Simulation summary

| Compound | Symmetry | Theory | Volume [Å³/atom] |
|---|---|---|---|
| As1 In15 Na1 O48 Y15 | P1 | hybrid DFT (HSE06) | 12.8 |